Task: estimate the r2SCAN + SOC result for MoNiPt6 (C2/m).
Answer: Mo orbital magnetic moment (spin quantization axis along [4 0 1̄]) 0.027 μ_B, Ni orbital magnetic moment (spin quantization axis along [4 0 1̄]) 0.049 μ_B, orbital contribution to the Mo magnetic moment with spins oriented along [0.54 0 1] 0.017 μ_B and orbital contribution to the Ni magnetic moment with spins oriented along [0.54 0 1] 0.023 μ_B

Task: estimate the DFT-r2SCAN result for Ca3Au2 (P4/mbm).
Answer: EFG tensor eigenvalue V_zz for Au -8.94 ×10²¹ V/m², asymmetry parameter of the electric field gradient at Au 0.79, magnitude of the Au quadrupole coupling constant 118 MHz and highest Au NQR frequency 65.0 MHz

Task: estimate the DFT-r2SCAN result for CoNi₂Ir (Pmm2, no. 25).
Answer: asymmetry parameter of the electric field gradient at Co 0.68, EFG tensor eigenvalue V_zz for Ir -8.42 ×10²¹ V/m² and asymmetry parameter of the electric field gradient at Ir 0.40

Q: What does DFT-r2SCAN give for Ca₂La₃Zn₃ (Immm, no. 71)?
A: The V/N is 30.0 Å^3/atom.

Task: estimate the r2SCAN+U result for argentojarosite (AgFe₃(SO₄)₂(OH)₆) (for T = 300 K).
Answer: four-phonon percentage of the total scattering rate of heat-carrying phonons 24 and wave-like tunneling share of κ_L in percent 36

Task: estimate the r2SCAN+U result for Cr(SO₄)F (C2/c, no. 15).
Answer: 1D u_rms(Cr) at 298 K 0.066 Å, 1D u_rms(S) at 298 K 0.067 Å, 1D u_rms(O) at 298 K 0.099 Å and 1D u_rms(F) at 298 K 0.098 Å

Task: estimate the DFT-r2SCAN result for the Mössbauer hyperfine parameters of 193Ir in Sr₂Rh₃IrGe₄ (P4̄m2, no. 115).
Answer: quadrupole splitting ΔE_Q of Ir 0.58 mm/s, EFG tensor eigenvalue V_zz for Ir 3.77 ×10²¹ V/m² and asymmetry parameter of the electric field gradient at Ir 0.00

Task: estimate the DFT-r2SCAN result for the Mössbauer hyperfine parameters of 197Au in PtAu₂Zn (P4/mmm, no. 123).
Answer: quadrupole splitting ΔE_Q of Au 1.70 mm/s, EFG tensor eigenvalue V_zz for Au 14.1 ×10²¹ V/m² and asymmetry parameter of the electric field gradient at Au 0.95

Task: estimate the r2SCAN with HSE06 band edges result for W on Ta's site in Ba3MgTa2O9 (P-3m1) (remark: further charges may be stable).
Answer: zero-phonon energy for hole capture at a centre of charge 0 3.89 eV, reorganisation energy λ for hole capture by a centre of charge 0 0.95 eV, average phonon energy ⟨ħω⟩ for hole trapping at a defect of charge 0 79 meV, lower limit on the Huang–Rhys factor for hole capture by a center of charge 0 12.0, classical barrier height E_b for nonradiative h⁺ capture at q = 0 2.26 eV and peak emission energy E_em for hole capture at charge 0 (if radiative) 2.94 eV

Task: estimate the DFT-r2SCAN result for Cu₂AlBSe₄ (I4̄, no. 82) (remark: signs depend on the cell's orientation).
Answer: SHG coefficient d14 -3.16 pm/V

Q: What does DFT-r2SCAN give for BaPt(PO₄)₂ (C2/m, no. 12)?
A: The RMS atomic displacement (P, a axis, 298 K) is 0.069 Å, the b-axis RMS displacement of P at 298 K is 0.064 Å, the square root of the c-axis mean-square displacement (MSD) of P at 298 K is 0.070 Å, the RMS atomic displacement (O, a axis, 298 K) is 0.100 Å, the b-axis RMS displacement of O at 298 K is 0.101 Å and the square root of the c-axis mean-square displacement (MSD) of O at 298 K is 0.091 Å.

Q: What does DFT-r2SCAN give for La8Ni2C (C2/m)?
A: The EFG tensor eigenvalue V_zz for Ni is 5.48 ×10²¹ V/m², the asymmetry parameter of the electric field gradient at Ni is 0.93, the magnitude of the Ni quadrupole coupling constant is 21.5 MHz, the highest Ni NQR frequency is 12.2 MHz, the EFG tensor eigenvalue V_zz for C is 0.17 ×10²¹ V/m² and the asymmetry parameter of the electric field gradient at C is 0.54.

Task: estimate the r2SCAN+rVV10 result for Li₂B₂O₄(OH)₄ (P2₁/c, no. 14) (for T = 300 K).
Answer: κ_L,a 2.6 W m⁻¹ K⁻¹

Q: What does GW (G₀W₀@r2SCAN) give for TlCuThSe₃ (Cmcm, no. 63)?
A: The calculated band gap is 2.54 eV.

Task: estimate the DFT-r2SCAN result for Sr₈RhPdAu₂ (P2/m, no. 10).
Answer: asymmetry parameter of the electric field gradient at Rh 0.22

Q: What does DFT-r2SCAN give for a neutral vacancy on the gallium sublattice (V_Ga) in CuAu-ordered In₀.₅Ga₀.₅P (gallium chemical potential at its upper limit) (remark: ends as P on Ga's site beside a vacancy of P)?
A: The ΔM_tot is 1 μ_B.

Q: What does r2SCAN+rVV10 give for Rb2AuSb (Cmcm)?
A: The magnitude of the Au quadrupole coupling constant is 658 MHz and the highest Au NQR frequency is 329 MHz.

Q: What does r2SCAN+rVV10 give for TlAuHfTe₃ (P2₁/m, no. 11)?
A: The asymmetry parameter of the electric field gradient at Tl is 0.28, the EFG tensor eigenvalue V_zz for Au is 3.77 ×10²¹ V/m², the asymmetry parameter of the electric field gradient at Au is 0.72, the magnitude of the Au quadrupole coupling constant is 49.8 MHz and the highest Au NQR frequency is 27.0 MHz.

Q: What does DFT-r2SCAN give for MnAuGa (P-6m2)?
A: The EFG tensor eigenvalue V_zz for Au is 14.9 ×10²¹ V/m² and the asymmetry parameter of the electric field gradient at Au is 0.00.

Task: estimate the DFT-r2SCAN result for GaSi₃C₃N (Pm, no. 6) (remark: signs depend on the cell's orientation).
Answer: ionic contribution to the electro-optic coefficient r62 -0.21 pm/V, ionic contribution to the electro-optic coefficient r53 -0.24 pm/V, ionic contribution to the electro-optic coefficient r21 -0.37 pm/V, ionic contribution to the electro-optic coefficient r11 0.73 pm/V, ionic contribution to the electro-optic coefficient r33 0.01 pm/V and ionic contribution to the electro-optic coefficient r31 -0.42 pm/V

Q: What does DFT-r2SCAN give for ZrIr₂In₇ (I4/mmm, no. 139)?
A: The magnitude of the Ir quadrupole coupling constant is 95.6 MHz and the highest Ir NQR frequency is 47.8 MHz.

Q: What does r2SCAN+rVV10 give for SrAu₂Te₂ (I4₁/amd, no. 141)?
A: The EFG tensor eigenvalue V_zz for Au is -41.5 ×10²¹ V/m² and the asymmetry parameter of the electric field gradient at Au is 0.19.

Q: What does DFT-r2SCAN give for TaRhIrPt (Pmmm, no. 47)?
A: The EFG tensor eigenvalue V_zz for Ir is -4.30 ×10²¹ V/m², the asymmetry parameter of the electric field gradient at Ir is 0.87, the magnitude of the Ir quadrupole coupling constant is 84.7 MHz, the highest Ir NQR frequency is 47.4 MHz, the EFG tensor eigenvalue V_zz for Pt is 3.25 ×10²¹ V/m² and the asymmetry parameter of the electric field gradient at Pt is 0.79.

Task: estimate the r2SCAN+rVV10 result for Fm-3m HoAs(100) on Cm B4C(010) (remark: this method failed a lab check: work of separation).
Answer: ideal work of separation (W_sep) 1.76 J/m²